First-principles data

## NiCoSi₂ (P2₁, #4), +1.2% biaxial strain in the (010) plane
DFT-r2SCAN results
remark: doubtful: the average over energy may be far from the value at the Fermi level itself, and can even change the other way
density of states within about 0.2 eV of the Fermi level: 0.387 states/eV per atom